Simulation summary

According to PBEsol + transition-state theory with r²SCAN vibrations, interstitial Si in ScSi (space group Cmcm) (remark: the same calculation in r2SCAN missed its lab check on diffusion in compounds; a lower path may exist) has a log10 of the defect diffusion coefficient along the b axis in cm²/s at 300 °C of -18.5. At the r²SCAN + transition-state theory with r²SCAN vibrations level, V_AlV_Ca in tetragonal Al$_4$Ca (space group #139) (remark: this method missed its lab check on diffusion in compounds; a lower path may exist; an unusually small prefactor, for which the harmonic approximation is untested) shows a log₁₀(D$_d$ / cm² s⁻¹) of the defect itself at 300 °C, perpendicular to the c axis of -16.7. At the RPBE + transition-state theory with r²SCAN vibrations level, the Si adatom on the Ni/Si-terminated (010) surface of MnP-type NiSi (bulk-truncated surface) (remark: the same calculation in r2SCAN missed its lab check on pure metals' adatoms; its lowest form is Si on Ni's site plus Ni adatom; this ideal face wouldn't be stable in equilibrium) shows a lg D$_{defect}$ (D in cm²/s, 300 °C, along [100]) of -7.2. At the PBEsol + transition-state theory with r²SCAN vibrations level, V_PdV_Si in orthorhombic PdSi (space group #62) (remark: the same calculation in r2SCAN missed its lab check on diffusion in compounds; a lower path may exist) shows a log10 of the defect diffusion coefficient along the a axis in cm²/s at 300 °C of -9.3.